Calculations on CaB2S4 (Cccm) with DFT-PBEsol yield an enthalpy of formation of -0.98 eV per atom.
Calculations on ScPt2Ga (#123) with hybrid DFT (HSE06) yield a calculated energy band gap of 0.00 eV.
Calculations on Sb3GaS3Se3 (#146) (at the lattice parameters of In3GaS3Se3) with DFT-PBEsol yield a lowest zone-center optical phonon frequency (negative if imaginary) of 32.62 cm^-1.
Calculations on rock-salt strontium selenide (#225) (biaxially strained by -2.4% in the (001) plane) with mBEEF yield a strain energy per atom of 14.18 meV per atom and an average in-plane normal stress (+ tensile, − compressive) of -3.012 GPa.
Experimentally, unstrained MnTe (NiAs type, P63/mmc) has a band gap of 1.3 eV. With optB88-vdW+U+SOC, we obtain for manganese telluride (#36) (biaxially strained by -2.4% in the (100) plane) a calculated energy band gap of 2.02 eV.
With MACE-MPA-0 (machine-learned potential), we obtain for WRu4Al3 (#139) (under uniaxial strain of -1.5% in the [100] direction) (remark: without LO-TO splitting) a maximum zone-center phonon frequency (no LO-TO splitting) of 332 cm^-1.
With DFT (r2SCAN), we obtain for HfPbO4 (#119) a density of 8.305 g/cc, a mean distance to the closest neighbouring atom of 2.093 Å, a lattice parameter along the a axis of 4.014 Å, a c-axis lattice parameter of 11.16 Å and an average of the 6 shortest interatomic distances from the Pb site of 2.169 Å.
With DFT (r2SCAN), we obtain for rock-salt ScS (Fm-3m) (remark: without LO-TO splitting) a maximum zone-center phonon frequency (no LO-TO splitting) of 316 cm^-1.
With DFT-PBEsol, we obtain for Zr6In2N (Fm-3m) (on the lattice of Ti6In2N) a mean distance to the closest neighbouring atom of 2.293 Å and an avg. 1NN shell distance (Zr site) of 2.113 Å.
With TPSSh, we obtain for magnesium boron nitride (#123) ((001) biaxial strain, ε_∥ = +2%, ε_⊥ = 0) a calculated lowest direct band-gap energy E_dir of 1.011 eV.
Calculations on Pb3CdTe4 (#65) with GFN1-xTB (tight binding) yield a shear modulus (VRH average) of 34.80 GPa, an isotropic Young's modulus in the Voigt–Reuss–Hill (VRH) scheme of 90.89 GPa, a Poisson's ratio (Hill) of 0.306, a longitudinal sound velocity v_l (polycrystalline) of 3.788 km/s, a polycrystalline transverse sound velocity of 2.003 km/s and an elastic Debye temperature θ_D of 215.1 K.
With vdW-DF2, we obtain for CoTeI (#59) a near-Fermi-level density of states (DOS, window half-width ≈ 0.2 eV) of 0.583 states/eV per atom.
With vdW-DF2, we obtain for In4SbPBi2 (#82) a largest normal-mode wavenumber at the simulation cell's Brillouin-zone center of 237.2 cm^-1 and a mixing energy relative to In2SbBi and In2PBi in the I-42d structure of 6.132 meV per atom.
With PET-OMat-S (machine-learned potential), we obtain for Cd3PbSe4 (#47) a volume of 25.3 Å3/atom.
With HSE12s, we obtain for BaLa2O4 (#63) a volume of 18.2 Å3/atom.
With DFT-PBEsol, we obtain for zinc-blende GaAs (F-43m) (+3.6% uniaxial strain along [111]) a strain energy per atom of 10.98 meV per atom and a uniaxial stress (+ tensile, − compressive) of 4.481 GPa.